Simulation summary

Crystal  Space group  Functional  Result
Rb$_2$KCrH$_6$  #225  r²SCAN  rubidium electric field gradient (V<sub>zz</sub>) 0.005 ×10²¹ V/m²; EFG asymmetry parameter η at the Rb site 0.00; unsigned quadrupole coupling constant (QCC) of Rb 0.018 MHz; highest-frequency Rb NQR line 0.009 MHz; potassium electric field gradient (V<sub>zz</sub>) 0.009 ×10²¹ V/m²; EFG asymmetry parameter η at the K site 0.00
AlLa<sub>12</sub>Si<sub>5</sub>  Immm  r²SCAN  aluminum electric field gradient (V<sub>zz</sub>) -1.48 ×10²¹ V/m²; EFG asymmetry parameter η at the Al site 0.82; unsigned quadrupole coupling constant (QCC) of Al 5.24 MHz; highest-frequency Al NQR line 1.43 MHz
Nb2WTe4Se2  R3m  r²SCAN+rVV10  tungsten electric field gradient (V<sub>zz</sub>) -21.5 ×10²¹ V/m²; EFG asymmetry parameter η at the W site 0.01
Cr<sub>5</sub>HfP<sub>3</sub>  P2<sub>1</sub>/m  r²SCAN  hafnium electric field gradient (V<sub>zz</sub>) -11.5 ×10²¹ V/m²; EFG asymmetry parameter η at the Hf site 0.15; unsigned quadrupole coupling constant (QCC) of Hf 939 MHz; highest-frequency Hf NQR line 201 MHz
H<sub>2</sub>InNpO<sub>6</sub>  P-1  r²SCAN  indium electric field gradient (V<sub>zz</sub>) -14.4 ×10²¹ V/m²; EFG asymmetry parameter η at the In site 0.37; unsigned quadrupole coupling constant (QCC) of In 268 MHz; highest-frequency In NQR line 44.2 MHz; neptunium electric field gradient (V<sub>zz</sub>) -61.0 ×10²¹ V/m²; EFG asymmetry parameter η at the Np site 0.37
Bi<sub>2</sub>Cl<sub>9</sub>Na<sub>3</sub>  P321  r²SCAN+rVV10  bismuth electric field gradient (V<sub>zz</sub>) -7.13 ×10²¹ V/m²; EFG asymmetry parameter η at the Bi site 0.00; unsigned quadrupole coupling constant (QCC) of Bi 72.7 MHz; highest-frequency Bi NQR line 12.1 MHz
Co<sub>3</sub>FeY<sub>2</sub>  P6<sub>3</sub>/mmc  r²SCAN  yttrium electric field gradient (V<sub>zz</sub>) 1.64 ×10²¹ V/m²; EFG asymmetry parameter η at the Y site 0.00; iron electric field gradient (V<sub>zz</sub>) -3.67 ×10²¹ V/m²; EFG asymmetry parameter η at the Fe site 0.00; cobalt electric field gradient (V<sub>zz</sub>) 0.76 ×10²¹ V/m²; EFG asymmetry parameter η at the Co site 0.96
Br<sub>6</sub>NaNpRb<sub>2</sub>  P2<sub>1</sub>/c  r²SCAN+U  rubidium electric field gradient (V<sub>zz</sub>) -1.26 ×10²¹ V/m²; EFG asymmetry parameter η at the Rb site 0.18; unsigned quadrupole coupling constant (QCC) of Rb 4.08 MHz; highest-frequency Rb NQR line 2.05 MHz; sodium electric field gradient (V<sub>zz</sub>) -0.142 ×10²¹ V/m²; EFG asymmetry parameter η at the Na site 0.98
Rh<sub>3</sub>Si<sub>2</sub>Y  P6/mmm  r²SCAN  yttrium electric field gradient (V<sub>zz</sub>) 2.55 ×10²¹ V/m²; EFG asymmetry parameter η at the Y site 0.00; rhodium electric field gradient (V<sub>zz</sub>) 4.79 ×10²¹ V/m²; EFG asymmetry parameter η at the Rh site 0.15; silicon electric field gradient (V<sub>zz</sub>) -4.01 ×10²¹ V/m²; EFG asymmetry parameter η at the Si site 0.00
C<sub>17</sub>H<sub>13</sub>N  C2/c  r²SCAN+rVV10  nitrogen electric field gradient (V<sub>zz</sub>) -9.57 ×10²¹ V/m²; EFG asymmetry parameter η at the N site 0.33; unsigned quadrupole coupling constant (QCC) of N 4.73 MHz; highest-frequency N NQR line 3.94 MHz
AlMgS<sub>4</sub>Y  Imma  r²SCAN  yttrium electric field gradient (V<sub>zz</sub>) 3.45 ×10²¹ V/m²; EFG asymmetry parameter η at the Y site 0.05; magnesium electric field gradient (V<sub>zz</sub>) 0.53 ×10²¹ V/m²; EFG asymmetry parameter η at the Mg site 0.01; unsigned quadrupole coupling constant (QCC) of Mg 2.55 MHz; highest-frequency Mg NQR line 0.765 MHz
Hf<sub>2</sub>NTaZr  P4/mmm  r²SCAN  nitrogen electric field gradient (V<sub>zz</sub>) 0.46 ×10²¹ V/m²; EFG asymmetry parameter η at the N site 0.00; unsigned quadrupole coupling constant (QCC) of N 0.228 MHz; highest-frequency N NQR line 0.171 MHz
Pb$_2$YbSbO$_6$  #12  r²SCAN  lead electric field gradient (V<sub>zz</sub>) -5.23 ×10²¹ V/m²; EFG asymmetry parameter η at the Pb site 0.55; antimony electric field gradient (V<sub>zz</sub>) -4.00 ×10²¹ V/m²; EFG asymmetry parameter η at the Sb site 0.22; unsigned quadrupole coupling constant (QCC) of Sb 52.5 MHz; highest-frequency Sb NQR line 15.6 MHz
C<sub>2</sub>CaFeRh  I-4m2  r²SCAN  calcium electric field gradient (V<sub>zz</sub>) -2.39 ×10²¹ V/m²; EFG asymmetry parameter η at the Ca site 0.17; unsigned quadrupole coupling constant (QCC) of Ca 2.35 MHz; highest-frequency Ca NQR line 0.503 MHz; iron electric field gradient (V<sub>zz</sub>) 2.54 ×10²¹ V/m²; EFG asymmetry parameter η at the Fe site 0.43
Ta5MnRu6  Immm  r²SCAN  manganese electric field gradient (V<sub>zz</sub>) -0.36 ×10²¹ V/m²; EFG asymmetry parameter η at the Mn site 0.64; unsigned quadrupole coupling constant (QCC) of Mn 2.85 MHz; highest-frequency Mn NQR line 0.799 MHz
AcMg2NbN4  Pmn21  r²SCAN  niobium electric field gradient (V<sub>zz</sub>) 6.11 ×10²¹ V/m²; EFG asymmetry parameter η at the Nb site 0.78; unsigned quadrupole coupling constant (QCC) of Nb 47.3 MHz; highest-frequency Nb NQR line 7.47 MHz
BaEu  P4/nmm  r²SCAN  barium electric field gradient (V<sub>zz</sub>) -4.02 ×10²¹ V/m²; EFG asymmetry parameter η at the Ba site 0.00; unsigned quadrupole coupling constant (QCC) of Ba 22.9 MHz; highest-frequency Ba NQR line 11.5 MHz; europium electric field gradient (V<sub>zz</sub>) 4.50 ×10²¹ V/m²; EFG asymmetry parameter η at the Eu site 0.00
Cl<sub>18</sub>Ta<sub>6</sub>Y  R-3  r²SCAN+rVV10  yttrium electric field gradient (V<sub>zz</sub>) -0.82 ×10²¹ V/m²; EFG asymmetry parameter η at the Y site 0.00; tantalum electric field gradient (V<sub>zz</sub>) -16.0 ×10²¹ V/m²; EFG asymmetry parameter η at the Ta site 0.01; unsigned quadrupole coupling constant (QCC) of Ta 1223 MHz; highest-frequency Ta NQR line 262 MHz
Pt2ZnAl2  P-3m1  r²SCAN  zinc electric field gradient (V<sub>zz</sub>) 6.49 ×10²¹ V/m²; EFG asymmetry parameter η at the Zn site 0.00; unsigned quadrupole coupling constant (QCC) of Zn 19.1 MHz; highest-frequency Zn NQR line 5.74 MHz; aluminum electric field gradient (V<sub>zz</sub>) -2.38 ×10²¹ V/m²; EFG asymmetry parameter η at the Al site 0.00
Cs4CeAc3S8  R-3m  r²SCAN+rVV10  actinium electric field gradient (V<sub>zz</sub>) 16.9 ×10²¹ V/m²; EFG asymmetry parameter η at the Ac site 0.22
Al<sub>4</sub>BaBi<sub>2</sub>O<sub>12</sub>  I4/m  r²SCAN  barium electric field gradient (V<sub>zz</sub>) 15.2 ×10²¹ V/m²; EFG asymmetry parameter η at the Ba site 0.00; unsigned quadrupole coupling constant (QCC) of Ba 86.8 MHz; highest-frequency Ba NQR line 43.4 MHz; bismuth electric field gradient (V<sub>zz</sub>) 14.1 ×10²¹ V/m²; EFG asymmetry parameter η at the Bi site 0.70
NiPd<sub>2</sub>Zn<sub>3</sub>  P4/mmm  r²SCAN  nickel electric field gradient (V<sub>zz</sub>) -0.88 ×10²¹ V/m²; EFG asymmetry parameter η at the Ni site 0.00; unsigned quadrupole coupling constant (QCC) of Ni 3.46 MHz; highest-frequency Ni NQR line 1.73 MHz; palladium electric field gradient (V<sub>zz</sub>) 5.08 ×10²¹ V/m²; EFG asymmetry parameter η at the Pd site 0.00
Sr2ZnGe2OS6  P-421m  r²SCAN  oxygen electric field gradient (V<sub>zz</sub>) 10.1 ×10²¹ V/m²; EFG asymmetry parameter η at the O site 0.72; unsigned quadrupole coupling constant (QCC) of O 6.27 MHz; highest-frequency O NQR line 1.74 MHz
CoSb<sub>5</sub>Ti<sub>10</sub>  I422  r²SCAN  cobalt electric field gradient (V<sub>zz</sub>) 2.57 ×10²¹ V/m²; EFG asymmetry parameter η at the Co site 0.01; unsigned quadrupole coupling constant (QCC) of Co 26.1 MHz; highest-frequency Co NQR line 5.58 MHz